Simulation summary

H-capped Si(111) (every first-layer Si bearing a single H), ordered monolayer of the alkene C10H20 (Si-H* + R-CH=CH2 → Si-CH2CH2R*, R = octyl), areal density 3.91 nm⁻², 2-molecule supercell
functional: r2SCAN+rVV10 on rev-vdW-DF2 geometries
remark: not checked against measurements
SAM formation energy per molecule vs the unfunctionalized surface and gas-phase precursor (negative if exothermic): -2.10 eV

polar AbA BcB configuration of parallel bilayer WSe2, +4% in-plane biaxial strain, sites labeled bottom to top, uppercase for anions and lowercase for cations
functional: optB86b-vdW
remark: not checked against measurements
electrostatic potential of the top vacuum region relative to the bottom one: -65.8 mV
interlayer shear mode frequency in the rigid-layer approximation: 15.5 cm^-1
interlayer breathing mode frequency in the rigid-layer approximation: 25.9 cm^-1
ΔE_VB at K (two highest valence bands): 74 meV
⟨φ⟩_top − ⟨φ⟩_bottom (layer averages of the electrostatic potential at the atoms): -65.0 mV

reaction In(SH)3⁺(g) → In(SH)2⁺(g) + SH(g)
functional: ωB97M-V//ωB97X-D3(BJ)
remark: not checked against measurements
energy change on dissociation at 0 K: 1.00 eV

amorphous In-Ga-Zn oxide (In:Ga:Zn = 2:1:1), O atom (bonded to 2 In and 1 Ga; 3.12 Å from the defect) at an O vacancy (charge 0; the missing O was bonded to 3 In and 1 Ga; nearest metals In at 1.8 Å, Ga at 1.9 Å, In at 2.6 Å, In at 3.4 Å and In at 3.6 Å)
functional: r2SCAN
remark: not checked against measurements; a learned potential made the glass; with the core hole its sign may differ
initial-state chemical shift of the O 1s binding energy from its mean in the defect-free film: -0.26 eV
O 1s binding energy shift in the initial-state approximation, relative to the same atom without the defect: -0.11 eV

the gas-phase ion-pair formation e⁻ + Pd(hfac)2 → Pd(hfac)⁺ + hfac⁻ + e⁻, hfac: hexafluoroacetylacetonato
functional: PBE0-D3(BJ)//ωB97X-D3(BJ)
remark: not checked against measurements
reaction threshold energy from thermochemistry at 0 K: 8.20 eV

elementary step *RhF5 + *AlH3F → *RhHF5 + *AlH2F on the Rh(111) surface
functional: rev-vdW-DF2
remark: this method missed its lab check; a much lower path may exist; only an estimate, as no saddle converged; further bonds break past the saddle
activation energy relative to the separately adsorbed reactants: 2.13 eV

gaseous xenon difluoride (XeF2), F atom (bonded to Xe; one of 2 alike), isolated molecule
functional: r2SCAN+rVV10
bonded F–Xe distance: 1.99 Å

reaction Hdmap* → dmap* + H* on Al-terminated θ-CuAl2(001), Hdmap: 1-dimethylamino-2-propanol, dmap: 1-dimethylamino-2-propoxide
functional: optB88-vdW//rev-vdW-DF2
remark: not checked against measurements
energy change of the surface reaction, each species adsorbed on its own: -1.41 eV

cubic Au (gold) (Fm-3m), self-supporting film (orientation (110), thickness 0.44 nm), 3-layer slab at 300 K, current in the [1-10] direction
functional: PBEsol on rescaled r2SCAN geometries
remark: not checked against measurements
width-normalised Sharvin conductance G_Sh/W: 5.77 G₀/nm
ballistic electrical conductance divided by cross-section area: 1.03 ×10¹⁵ S/m²
(G_bal/A)/(G_bal/A)_bulk: 1.12
conductivity normalised by its bulk value at the same constant τ: 1.07

oxygen vacancy in amorphous InGaZnO4, site-averaged, E_F at the CBM, relative to ½O2
functional: HSE06
remark: a learned potential made the glass; not checked against measurements; some of its traps are shallow in r2SCAN, and may ionise in a larger cell
E_f (q = 0): 3.50 eV

GaN (P63mc) with Cd on 2.78% of the Ga sites (1.2×10²¹ cm⁻³), periodic array of neutral dopants, at the undoped r2SCAN lattice, no spin-orbit coupling
functional: r2SCAN
remark: not checked against measurements; its carriers are neither clearly free nor bound
total moment μ_tot per dopant: 0.92 μB
magnetic moment of the cadmium atom: 0.05 μB
moment carried by the atoms neighbouring cadmium: 0.40 μB

gas-phase bond cleavage in SiOF2⁻ yielding SiOF + F⁻
functional: ωB97M-V//ωB97X-D3(BJ)
remark: not checked against measurements
energy change on dissociation at 0 K: 4.31 eV

added Na atom in a-ZrSiO4, q = +1, mean over supercells
functional: r2SCAN
remark: not checked against measurements; a learned potential made the glass
barrier to diffuse 10 Å from its lowest-energy site: 1.65 eV

Mo(110)/amorphous Al2O3/Mo(110) with an excess of 6.2 O atoms nm⁻², Al atom (bonded to 5 O at 1.77 to 1.97 Å; 5.0 Å into the amorphous Al2O3 from the electrode's outer plane) in a stack
functional: r2SCAN ΔSCF
remark: atoms' shifts narrowly missed their lab check; one small model of the interface; the stack has a lower, rebuilt form; the shift's zero is unsure by a few tenths of an eV; the frozen core made Al's shifts 12% off in test molecules
Al 2p CLS vs. mean BE in a-Al2O3 at 3–5.5 Å from the metal: 0.40 eV

gaseous SiH2(PMe3), name: dihydrido(trimethylphosphine)silicon
functional: PBE0-D3(BJ)//ωB97X-D3(BJ)
remark: not checked against measurements; the ion is at best metastable
VDE of the anion (dissociated into weakly bound fragments): 1.46 eV

hydrogenated amorphous silicon carbonitride (SiCN:H) with 39% H (modelled as Si36N22C28H54), reaction Si-N + H2O → Si-OH + H-N of one molecule with one Si-N bond, at one 1.79 Å bond picked for a low product, with the attacked Si bonded to 4 N, and the leaving N to 3 Si at angles of 112° and 127° to the bond
functional: rev-vdW-DF2 on r2SCAN+rVV10 geometries
remark: the same calculation in r2SCAN+rVV10 missed its lab check on reaction energies; the glass is a bond-switching model
energy of reaction from the separated gas molecule and glass, negative when energetically favored: -1.43 eV

pristine Ru(0001) surface, reaction H2O → OH* + H* (dissociative adsorption), in-plane supercell area 1.01 nm²
functional: r2SCAN+rVV10
d(H–O) at the TS (bond cleaved): 1.44 Å
lower bound on the magnitude of the imaginary frequency at the transition state: 1194 cm^-1

SiCl/CoSi(100) adsorption system (Co/Si-terminated, precovered with 16.2 Si atoms nm⁻²), slab cell with a surface area of 1.17 nm²
functional: RPBE//rev-vdW-DF2
remark: the same calculation in rev-vdW-DF2 missed its lab check on clean surfaces; the surface itself rearranges; the layer rearranges into a lower form than its reference; an adsorbed state may be short-lived; the layer is metastable
formation energy relative to SiH4(g), HCl(g) and H2(g): -1.48 eV
E_ads − E_ads(clean surface), positive if weaker: -0.64 eV

non-crystalline Ta2O5 with 4.7 surface OH groups per square nanometer, reaction C4H9S* + H2 → BuSH + H* at a full inhibitor layer of butanethiol (bound by BuSH + OH* → C4H9S* + H2O; 3.1 per nm²), A = 1.27 nm², P = 10 Pa
functional: transition-state theory on HSE06-D3(BJ)//r2SCAN+rVV10
remark: r2SCAN+rVV10 missed its lab check on layers' densities and losses; one patch of a glass that a learned potential made; the slab has a lower form
log10 of the site-normalised net rate (s⁻¹) at 150 °C, parallel reactions not considered: -11.8
log10 of the site-normalised net rate (s⁻¹) at 250 °C, parallel reactions not considered: -9.0
log10 of the site-normalised net rate (s⁻¹) at 350 °C, parallel reactions not considered: -7.2
log10 of the site-normalised net rate (s⁻¹) at 450 °C, parallel reactions not considered: -5.9

otherwise H-covered Si0.75Ge0.25(001)-2×1, strained to the lattice of Si (−1.0%), reaction Si2H6(g) → SiH3* + SiH3* (dissociative adsorption; SiH3 goes to the Si atom and SiH3 to the Ge atom) at the two atoms of one dimer (bare Si and bare Ge), 2.36 nm² cell
functional: ωB97M-V//r2SCAN+rVV10
remark: not checked against measurements; one random arrangement of the alloy
E_ads of the unreacted molecule (negative = bound): -0.61 eV
energy of the product relative to the separated reactants: -2.54 eV

monoclinic zirconium oxide, S dopant on an O site, O site type: 3 × Zr at mean 2.09 Å, spin polarization 0 μB at q = +6 and 1 μB at q = +5, metastable minimum used for q = +6
functional: DD-r2SCAN
remark: it has rearranged away from the named sites; one charge is never the lowest (negative U); an unsure charge correction; one vibration describes it poorly; the host also self-traps holes; such barriers missed their lab check, and real ones can be far lower
classical hole capture barrier at charge +5 from the configuration coordinate diagram: 0.31 eV
Marcus barrier for hole capture in charge state +5: 0.01 eV

polar orthorhombic (Pca21) HfO2 with Y on 6.25% of the cation sites and Nb on 6.25% of the cation sites, (001) film at +2% biaxial strain, one quasi-random Hf28Y2Nb2O64 cell, single domain, axis 1 the long one and 3 along the polarization as counted from fluorite
functional: LDA
remark: not checked against measurements
elastic tensor component C11: 309 GPa
elastic tensor component C22: 381 GPa
elastic tensor component C33: 354 GPa
elastic tensor component C23: 117 GPa
elastic tensor component C13: 93 GPa
elastic tensor component C12: 103 GPa

Al2O3 on the As-terminated (001) face of In0.5Ga0.5As, As dangling bond (backed by one As, one Ga and one In) (charge -1; 1.0 Å into the In0.5Ga0.5As from the interface; nearest its centre are As at 0.0 Å, Ga at 2.5 Å and As at 2.5 Å) in a stack
functional: PBEsol on HSE06 geometries
remark: atoms' shifts narrowly missed their lab check; one small model of the interface; the alloy is an ordered stand-in
defect-induced initial-state ΔE_B(As 3d) for one atom at a distance of 0.0 Å from the defect center: -0.84 eV
defect-induced initial-state ΔE_B(Ga 2p) for one atom at a distance of 2.5 Å from the defect center: -0.40 eV
defect-induced initial-state ΔE_B(As 3d) for one atom at a distance of 2.5 Å from the defect center: -0.37 eV
defect-induced initial-state ΔE_B(In 3d) for one atom at a distance of 2.6 Å from the defect center: -0.36 eV
defect-induced initial-state ΔE_B(O 1s) for one atom at a distance of 3.3 Å from the defect center: -0.27 eV
defect-induced initial-state ΔE_B(O 1s) for one atom at a distance of 3.4 Å from the defect center: -0.05 eV

Mo substituting for Si at the (211) twin boundary in C11b MoSi2, one antisite per 0.85 nm² of boundary area
functional: RPBE
remark: not checked against measurements
solute segregation energy to the energetically preferred site from a substitutional site in bulk MoSi2 (negative if bound): -2.97 eV